DFT results

* HgGaC4N4S4 (I-4, tetragonal): WC (remark: doubtful: it includes the strain energy of another functional's geometry) E_form 0.22 eV per atom
* CuScTe2 (I-42d): r2SCAN E_form -0.76 eV per atom
* AgCu7 (R-3m, rhombohedral): PBEsol E_form 0.06 eV per atom
* NbTi2Si2C5 (P3m1, trigonal): SOGGA11 E_form -0.19 eV per atom